First-principles data

formula	space group	case	theory	remark	m_e* [m_e]
AlPS₄ (aluminium thiophosphate)	I4̄, no. 82	-	r2SCAN+D4	-	0.79
Mg₅Se₂STe₂	Cm, no. 8	-	revTPSS	-	0.21
YScGeO₅	C2/c, no. 15	-	r2SCAN+D3(BJ)-ATM	-	0.47
Zn₄SnGe₃N₈	P1, no. 1	-	TM	-	0.15
RbCsMgBr2Cl2	I4mm	-	DFT-PBEsol	-	0.37
SrMg₂AsP	P3m1, no. 156	1 + 1 superlattice	PBEsol+D3	-	0.34
BaYSe₂F	P4/mmm, no. 123	-	DFT-PBEsol	-	0.30
Cs₃Ag₂Cl	P4/mmm, no. 123	-	DFT (r2SCAN)	doubtful	0.38
Ca2MgSe3	P-3m1	-	DFT (LDA)	-	0.39
KSrSb	P63/mmc	-	DFT (LDA)	doubtful	0.26
LaNiBi	F4̄3m, no. 216	-	rMGGAC	-	0.51
Al₅As₄Sb	R3m, no. 160	-	DFT (r2SCAN)	-	0.33
K₂Li₂SeTe	P4mm, no. 99	-	hybrid DFT (HSE06)	-	0.28
Li₂BaP₂	I4/mmm, no. 139	-	SCAN+rVV10	-	0.40
RbMgBiCl₆	P312, no. 149	-	DFT (r2SCAN)	-	1.38
KBiSSe	R3m, no. 160	-	DFT (LDA)	-	0.19